First-principles data

compound & space group & system & functional & result \\
\hline
hexagonal Ti2PtNiAl2 & P-6m2, No. 187 & - & PBEsol+DMFT & largest lasting moment of a d shell in the paramagnet 0.234 μB; largest instantaneous moment of a d shell 1.634 μB; mass enhancement of the quasiparticles 1.224 \\
monoclinic ZrTa2VSi2 & Cm, No. 8 & - & PBEsol+DMFT & largest lasting moment of a d shell in the paramagnet 0.354 μB; largest instantaneous moment of a d shell 1.929 μB; mass enhancement of the quasiparticles 1.157 \\
tetragonal Cu2MnSiSe4 & I-42m, No. 121 & -0.8% biaxial strain in the (001) plane & PBEsol+DMFT & largest lasting moment of a d shell in the paramagnet 4.816 μB; largest instantaneous moment of a d shell 4.836 μB \\
Mo2RhPt & Pmmm & - & PBEsol+DMFT & largest lasting moment of a d shell in the paramagnet 0.094 μB; largest instantaneous moment of a d shell 1.772 μB; mass enhancement of the quasiparticles 1.123 \\
hexagonal TiHfCAs & P-6m2, No. 187 & - & PBEsol+DMFT & largest lasting moment of a d shell in the paramagnet 0.113 μB; largest instantaneous moment of a d shell 1.548 μB; mass enhancement of the quasiparticles 1.069 \\
orthorhombic Hf3VN4 & Pmmm, No. 47 & on the lattice of Hf3TiN4 & PBEsol+DMFT & largest lasting moment of a d shell in the paramagnet 2.076 μB; largest instantaneous moment of a d shell 2.484 μB \\
trigonal BaV2PdO8 & P-3, No. 147 & - & PBEsol+DMFT & largest lasting moment of a d shell in the paramagnet 0.005 μB; largest instantaneous moment of a d shell 1.107 μB \\
B20 cobalt monosilicide & P213, No. 198 & - & PBEsol+DMFT & largest lasting moment of a d shell in the paramagnet 0.071 μB; largest instantaneous moment of a d shell 1.314 μB; mass enhancement of the quasiparticles 1.270 \\
Pd3TeS3Se2 & Cm & - & PBEsol+DMFT & largest lasting moment of a d shell in the paramagnet 0.046 μB; largest instantaneous moment of a d shell 0.977 μB; mass enhancement of the quasiparticles 1.034 \\
hexagonal HfPtNiGa & P-6m2, No. 187 & - & PBEsol+DMFT & largest lasting moment of a d shell in the paramagnet 0.056 μB; largest instantaneous moment of a d shell 1.023 μB; mass enhancement of the quasiparticles 1.088 \\
tetragonal BaSr3Cu2O4Se2 & I4mm, No. 107 & - & PBEsol+DMFT & largest lasting moment of a d shell in the paramagnet 0.020 μB; largest instantaneous moment of a d shell 0.354 μB; mass enhancement of the quasiparticles 1.002 \\
MgMnC2O6 & R-3 & -1.5% biaxial strain in the (10-10) plane, other dimensions held & PBEsol+DMFT & largest lasting moment of a d shell in the paramagnet 4.863 μB; largest instantaneous moment of a d shell 4.877 μB \\
trigonal Nb4S5Se3 & P3m1, No. 156 & - & PBEsol+DMFT & largest lasting moment of a d shell in the paramagnet 0.295 μB; largest instantaneous moment of a d shell 1.714 μB; mass enhancement of the quasiparticles 1.212 \\
orthorhombic Rh3AsP & I212121, No. 24 & - & PBEsol+DMFT & largest lasting moment of a d shell in the paramagnet 0.072 μB; largest instantaneous moment of a d shell 1.181 μB; mass enhancement of the quasiparticles 1.104 \\
hexagonal ScNb3Zr2 & P-62m, No. 189 & - & PBEsol+DMFT & largest lasting moment of a d shell in the paramagnet 0.179 μB; largest instantaneous moment of a d shell 1.785 μB; mass enhancement of the quasiparticles 1.096 \\
cubic LiVPtZn & F-43m, No. 216 & - & PBEsol+DMFT & largest lasting moment of a d shell in the paramagnet 0.220 μB; largest instantaneous moment of a d shell 2.105 μB; mass enhancement of the quasiparticles 1.310 \\